First-principles data

Task: estimate the PBEsol+U result for MgVO3 (Cmcm) (-3% uniaxial strain along [001]).
Answer: net spin moment 0.20 μB per atom

Task: estimate the GGA-PBEsol result for cadmium iron silicide (Cd2Fe3Si) (#166).
Answer: net spin moment 0.97 μB per atom

Task: estimate the LDA result for intermetallic YCo2Ag (#123) (on the lattice of ScCo2Ag).
Answer: net spin moment 0.38 μB per atom

Q: What does LDA give for hafnium niobium vanadium nitride (HfNbVN3) (#149)?
A: The net spin moment is 0.12 μB per atom.